First-principles data

The point defect F_i in Ta2V3C4 (C2/m, #12) was studied in r2SCAN, where its binding energy of one added F atom equals 1.92 eV, its volume that one added F atom takes up equals 7.7 Å³ and its change of the cell's net moment with one F atom added equals 0.00 μB.

Within r2SCAN, CdInGaTe4 (I-4, #82) is found to have a shear modulus of 16.2 GPa and a Young's modulus of 40.8 GPa.